formula, symmetry, theory, remark, E_form [eV atom⁻¹]
YAl3N4, Pm, DFT-PBE, -, -1.3
Ta₂ScRbO₆, I4̄2m, DFT-PBE, doubtful: it includes the strain energy of another functional's geometry, -2.5
alpha-NaFeO2-type BiKS₂, -, MACE-MPA-0 (machine-learned potential), -, -0.8
TlCs₃Cl₆, Fm3̄m, MACE-MPA-0 (machine-learned potential), -, -1.6
Sn₂NiCuAg₄, Pmm2, DFT-PBE, -, 0.0
In₃P₂As, P3m1, DFT-PBEsol, -, -0.2
ordered W₀.₅Mo₀.₅GeSi, P4/mmm, DFT-r2SCAN, doubtful: it includes the strain energy of another functional's geometry, -0.2
NiRuPd₂Ge₂, P6̄m2, MACE-MPA-0 (machine-learned potential), -, -0.2
SrCaFe2Bi4, P4mm, rSCAN, not the ground state; doubtful: it includes the strain energy of another functional's geometry, -0.2
NiRuGeSi, P2₁/m, PET-OMat-S (machine-learned potential), -, -0.4
Cr₂Ti₂Bi₂O₁₁, C2/m, PBE+U, -, -2.4
Y3InN4, I4/mmm, PET-OMAD-S (machine-learned potential), -, -1.4
AlGaInN₃, Cm, DFT-r2SCAN, -, -0.8
SnPtLa₂O₆, R3̄, LAK, doubtful: it includes the strain energy of another functional's geometry, -2.4
Ga₂RuSc, Fm3̄m, DFT-PBEsol, -, -0.6
MnGeO₄, Cmmm, DFT-PBE, not the ground state, -1.6